monoclinic HfO2 [P21/c, No. 14], V(Hf) defect, q = -3, S = 1/2, approximately C1 symmetry by r2SCAN on HSE06 geometries (remark: this charge is never the stable one) -> net spin on all the Hf atoms -0.02 electrons, net spin on all the O atoms 1.02 electrons